First-principles data

MnHfSb2 (P-3m1, no. 164), (0001) surface, terminated by half a plane of Mn over Sb; r2SCAN meta-GGA; vacuum work function: 3.61 eV
Ga7Pd3 (Im-3m, no. 229), (110) surface, terminated by Ga over Pd; r2SCAN meta-GGA; vacuum work function: 4.28 eV
Ta2C (Pnnm), (010) surface, ending in Ta over C; r2SCAN meta-GGA; vacuum work function: 3.74 eV
Pd2LaSbP (P4/nmm, no. 129), (001) surface, terminated by Sb over La; r2SCAN meta-GGA; vacuum work function: 4.94 eV